HSE06 on r²SCAN geometries predicts that an H atom (neighbours Zn at 1.71 Å (which has 3 O), Zn at 1.76 Å (3 O); nearest O at 2.82 and 2.90 Å) at an O vacancy holding one H (charge 0; as H on metal; the missing O was bonded to 1 Ga and 2 Zn; nearest metals Ga at 1.9 Å, Zn at 1.9 Å, Zn at 2.2 Å, Zn at 3.4 Å and Ga at 3.8 Å) in amorphous InGaZnO4 (remark: a learned potential made the glass; it may ionize in a larger cell; this form is never the stable one in HSE06) has an integrated s spin density within the atom's PAW sphere of 0.023 electrons.